DFT results

We ran HSE06 hybrid DFT on tetragonal B2 La2 N2 Pd1 Rh1 (#115) and found that its density of states within about 0.4 eV of the Fermi level is 0.240 states/eV per atom.
When tetragonal B1 Fe5 Pb2 (#140) is calculated with DFT-LDA, the density of states within about 0.4 eV of the Fermi level is 1.084 states/eV per atom, the spin polarisation near the Fermi level is -56.16 % and the largest spin moment on one atom is 2.352 μB.
We ran r²SCAN+D3(BJ) on trigonal Mo3 S6 Te2 Ti1 (#156) (+1.6% biaxial (0001) strain at constant perpendicular cell length) and found that its density of states within about 0.4 eV of the Fermi level is 0.229 states/eV per atom, its energy relative to the unstrained cell is 6.710 meV/atom and its mean in-plane stress, positive in tension is 3.482 GPa.
We ran BEEF-vdW on NbWC2 (Pmm2) and found that its density of states within about 0.4 eV of the Fermi level is 0.529 states/eV per atom.
When tetragonal Mn2 Pd9 Zr1 (#123) (+2.4% [100] uniaxial strain) is calculated with PBEsol+SOC, the density of states within about 0.4 eV of the Fermi level is 0.742 states/eV per atom, the largest spin moment on one atom is 3.821 μB and the largest orbital moment on one atom, in size is 0.011 μB.
We ran WC on ScMn2B6 (Immm) (spins ferromagnetic) and found that its density of states within about 0.4 eV of the Fermi level is 0.440 states/eV per atom, its spin polarisation near the Fermi level is 6.22 % and its largest spin moment on one atom is 0.555 μB.
We ran DFT (PBEsol) on hexagonal Ba1 K1 Mo6 Te6 (#174) and found that its density of states within about 0.4 eV of the Fermi level is 0.340 states/eV per atom.
When orthorhombic Au2 V1 (#63) is calculated with BEEF-vdW, the density of states within about 0.4 eV of the Fermi level is 0.876 states/eV per atom and the largest spin moment on one atom is 1.966 μB.
When Ti2MnPt2CoAl2 (C2) is calculated with DFT (PBEsol) (remark: not the ground state), the density of states within about 0.4 eV of the Fermi level is 0.597 states/eV per atom, the spin polarisation near the Fermi level is -7.95 %, the largest spin moment on one atom is 1.187 μB and the energy relative to the P-4m2 order is 1.387 meV/atom.
We ran DFT (PBEsol) on CuPbF6 (P-31c) and found that its density of states within about 0.4 eV of the Fermi level is 0.277 states/eV per atom, its spin polarisation near the Fermi level is -96.47 % and its largest spin moment on one atom is 0.778 μB.
We ran DFT-LDA on Ga2Al4N5As (Cm) and found that its density of states within about 0.4 eV of the Fermi level is 0.048 states/eV per atom.
When monoclinic Co1 Fe9 Pt2 (#12) is calculated with WC, the density of states within about 0.4 eV of the Fermi level is 0.768 states/eV per atom, the spin polarisation near the Fermi level is -51.12 % and the largest spin moment on one atom is 2.741 μB.
We ran r²SCAN+SOC on monoclinic ordered Ta0.5Nb0.5Ir5 (#12) and found that its density of states within about 0.4 eV of the Fermi level is 0.635 states/eV per atom.
When hexagonal Ag9 In1 Sn2 (#187) ((0001) biaxial strain, ε = -1.5%) is calculated with r2SCAN meta-GGA, the density of states within about 0.4 eV of the Fermi level is 0.302 states/eV per atom and the mean in-plane stress, positive in tension is -2.580 GPa.
We ran DFT (PBEsol) on Zn2V3MnO8 (R-3m) (-1.5% biaxial strain in the (0001) plane) and found that its density of states within about 0.4 eV of the Fermi level is 0.583 states/eV per atom, its spin polarisation near the Fermi level is 53.22 %, its largest spin moment on one atom is 3.697 μB, its energy relative to the unstrained cell is 3.897 meV/atom and its mean in-plane stress, positive in tension is -3.900 GPa.
When AgGaSe2 (Ama2) is calculated with DFT (PBEsol), the density of states within about 0.4 eV of the Fermi level is 0.168 states/eV per atom.
We ran DFT-LDA on IrGa2O6 (Pnnm) (+2% uniaxial strain along [100]) and found that its density of states within about 0.4 eV of the Fermi level is 0.467 states/eV per atom.
When Nb5Si3 (I4/mcm) is calculated with vdW-DF2, the density of states within about 0.4 eV of the Fermi level is 0.438 states/eV per atom.
We ran DFT (PBEsol) on tetragonal Hf1 Ir2 Sc1 (#131) (remark: doubtful: the cells may differ in a second way, such as a distortion that only some of them made, so their differences needn't come from the stated change) and found that its density of states within about 0.4 eV of the Fermi level is 0.692 states/eV per atom.
When trigonal Nb3 S8 Ti1 (#164) ((0001) biaxial strain, ε = -1%) is calculated with optB88-vdW, the density of states within about 0.4 eV of the Fermi level is 0.502 states/eV per atom.
When trigonal Mo3 Nb1 S2 Se6 (#156) is calculated with HLE17, the density of states within about 0.4 eV of the Fermi level is 0.234 states/eV per atom.
When CuCoSnTe4 (Imma) is calculated with r²SCAN+rVV10, the density of states within about 0.4 eV of the Fermi level is 0.373 states/eV per atom.
We ran BEEF-vdW on orthorhombic Cu1 Mo6 Ti5 (#71) and found that its density of states within about 0.4 eV of the Fermi level is 1.260 states/eV per atom.
When trigonal Pt3 Se7 Te1 Zr1 (#156) is calculated with rev-vdW-DF2, the density of states within about 0.4 eV of the Fermi level is 0.315 states/eV per atom.
When orthorhombic Ag1 S4 Sn1 Ti1 (#74) (+2% [001] uniaxial strain) is calculated with v2-sregTM, the density of states within about 0.4 eV of the Fermi level is 0.321 states/eV per atom.
We ran DFT (PBEsol) on rhombohedral ordered Sn0.5Si3Ge2.5C (#160) (P = 4.5 GPa) and found that its density of states within about 0.4 eV of the Fermi level is 0.097 states/eV per atom.
We ran r2SCAN meta-GGA on orthorhombic C1 Co1 Ge1 Sc1 (#26) and found that its density of states within about 0.4 eV of the Fermi level is 0.529 states/eV per atom.
We ran r²SCAN-L on trigonal Nb10 Pb7 (#162) ((0001) biaxial strain, ε = -0.8%) and found that its density of states within about 0.4 eV of the Fermi level is 0.653 states/eV per atom.
When Pd4CuNiIn6 (I4/mmm) is calculated with HSEsol, the density of states within about 0.4 eV of the Fermi level is 0.222 states/eV per atom.
We ran TPSS on tetragonal Ca3 N6 W2 (#139) and found that its density of states within about 0.4 eV of the Fermi level is 0.096 states/eV per atom.
When hexagonal Mn5 Si3 (#193) ((0001) biaxial strain, ε = +0.5%) is calculated with revTPSS (remark: doubtful: the average over energy may be far from the value at the Fermi level itself, and can even change the other way), the density of states within about 0.4 eV of the Fermi level is 1.063 states/eV per atom.
When C6H8Bi8S8 (C2/m) (at 3 GPa) is calculated with HSE06+D3(BJ) (remark: doubtful: the cells may differ in a second way, such as a distortion that only some of them made, so their differences needn't come from the stated change), the density of states within about 0.4 eV of the Fermi level is 0.201 states/eV per atom.